Computed values

We ran r²SCAN on Ti substituting for Hf (site 1 of 3) in Hf5Fe4Al (P4/mmm) (1 in 20) and found that its DOS within ~0.4 eV of E_F is 0.457 states/eV per atom, its spin polarisation near the Fermi level is 35.37 %, its net μ_spin per cell is 4.892 Bohr magnetons and its maximum spin magnetic moment on a single atom is 1.209 Bohr magnetons.